First-principles data

formula & space group & case & theory & remark & ⁶⁷Zn Fermi contact parameter a [MHz] & ⁶⁷Zn anisotropic hyperfine constant b (A∥ = a + 2b) [MHz] \\
\hline
InGaZnO4 & P2/m & F on O's site next to N on O's site, Ga and Zn ordered in rows, charge +1, spin 1/2, on the O site with 2 Ga and 2 Zn at a mean 2.03 Å and the O site with 3 In and 1 Zn at a mean 2.12 Å, about Cs symmetry, nucleus: Zn with 4 O at 1.94 to 2.02 Å, 2.57 Å from the atom with the most spin & HSE06 & the isotropic part lacks core polarization & -14.5 & 1.91 \\
wurtzite ZnO & - & selenium-for-oxygen substitution ($\mathrm{Se_{O}}$), charge +1, spin 1/2, about C1 symmetry, nucleus: Zn with 3 O at 1.93 to 1.95 Å and 1 Se at 2.39 Å, 2.39 Å from the atom with the most spin & DD-PBE0 on HSE06 geometries & the isotropic part lacks core polarization & -14.8 & 2.69 \\